Computed values

r2SCAN+rVV10 predicts that tetragonal LuBiO2Cl2 (P4/nmm) has a magnetization M of 0.00 μB per atom.
DFT-r2SCAN predicts that monoclinic NiSiTe (P2_1/c) has a magnetization M of 0.00 μB per atom.
r2SCAN+rVV10 predicts that triclinic Hg7Si16O32Cl14 (P-1) has a magnetization M of 0.00 μB per atom.
DFT-r2SCAN gives hexagonal strontium silver arsenide SrAgAs (P6_3/mmc) a magnetization M of 0.00 μB per atom.
r2SCAN+U gives orthorhombic strontium magnesium cobalt oxide Sr3MgCoO6 (Cmcm) a magnetization M of 0.00 μB per atom.
DFT-r2SCAN predicts that Ac2Au2ZnSn (Pmma) has a magnetization M of 0.00 μB per atom.
DFT-r2SCAN gives tetragonal Mg2PdPt intermetallic (P4/mmm) a magnetization M of 0.00 μB per atom.
DFT-r2SCAN predicts that orthorhombic potassium bismuth tantalum oxide K2BiTaO6 (Cmmm) has a magnetization M of 0.00 μB per atom.